Simulation summary

[r²SCAN] In2BP3O12 in P63/m: elastic constant (C11) = 130 GPa, elastic constant (C12) = 14.9 GPa, elastic constant (C13) = 46.7 GPa, elastic constant (C33) = 128 GPa, elastic constant (C44) = 25.9 GPa
[r2SCAN+rVV10] Pt(NO3)2 in P21/c: elastic constant (C46) = -1.8 GPa
[r²SCAN] HfPt6Sn in P4/mmm: elastic constant (C11) = 318 GPa, elastic constant (C12) = 190 GPa, elastic constant (C13) = 187 GPa, elastic constant (C33) = 307 GPa, elastic constant (C44) = 93.3 GPa, elastic constant (C66) = 108 GPa
[r²SCAN] ZrCoIrGa in F-43m: elastic constant (C11) = 252 GPa, elastic constant (C12) = 156 GPa, elastic constant (C44) = 88.6 GPa